revTPSS predicts that Ge3Si7 (Imm2, no. 44) (remark: doubtful: it includes the strain energy of another functional's geometry) has a formation energy from the elements of 0.01 eV/atom.
GGA-PBEsol predicts that MnP-type NiSi (Pnma, no. 62) has a formation energy from the elements of -0.59 eV/atom. Experimentally, NiSi (Pnma) has a formation enthalpy of -89.6 kJ/mol (298 K).
GGA-PBE predicts that Sc4AlN5 (scandium aluminum nitride) (I4/mmm, no. 139) (remark: doubtful: it includes the strain energy of another functional's geometry) has a formation energy from the elements of -1.93 eV/atom.
PET-OMat-S (machine-learned potential) predicts that RuRh (R-3m) has a formation energy from the elements of 0.06 eV/atom.
MACE-MPA-0 (machine-learned potential) gives Zr3Ru3VSi2 (zirconium ruthenium vanadium silicide) (P-62m, no. 189) a formation energy from the elements of -0.73 eV/atom.
GGA-PBE gives Ta3NbP4 (C2) (remark: doubtful: it includes the strain energy of another functional's geometry) a formation energy from the elements of -1.00 eV/atom.
GGA-PBE predicts that CsGeBrCl2 (Cm) has a formation energy from the elements of -1.35 eV/atom.
DFT-LDA gives In4AlP3SbAs (Pm, no. 6) a formation energy from the elements of -0.18 eV/atom.